DFT results

DFT (r2SCAN) run on Pd3C2 in C2/m, No. 12 finished: density = 8.85 g/cm³, energy above competing phases = 73 meV/atom, cohesive energy = 5.43 eV/atom, states at Fermi level = 0.55 per eV per atom
DFT (r2SCAN) run on W2ReBe4B4 in I4/mmm, No. 139 finished: density = 10.83 g/cm³, energy above competing phases = 198 meV/atom, cohesive energy = 5.91 eV/atom, states at Fermi level = 0.35 per eV per atom
DFT (r2SCAN) run on LiCuMn3Se4 in P-43m, No. 215 finished: energy of formation = -0.88 eV per atom
DFT (r2SCAN) run on SrMnO2 in Cmc21, No. 36 finished: density = 4.99 g/cm³, energy above competing phases = 96 meV/atom, cohesive energy = 5.07 eV/atom